At the GGA-PBEsol level, Bi substituting for Hf (4-fold site) in Hf2SnSiO8 in I-4m2 (1 in 4) shows a lattice constant a of 6.744 Å, a lattice constant c of 6.440 Å, a mean distance from the doped site to its 4 nearest neighbours of 2.151 Å and a change in volume per atom of 3.163 %.
According to GGA-PBEsol, SrCa5Nb2O8 in I4/mmm has a volume of 12.8 Å³ per atom.
According to RPBE, trigonal Al6As5P in #157 (remark: doubtful) has a mean electron effective mass of 0.32 electron masses.
At the GGA-PBEsol level, an isolated sheet of W2MoTeS3Se2 (remark: doubtful) shows an electron affinity of 3.45 eV.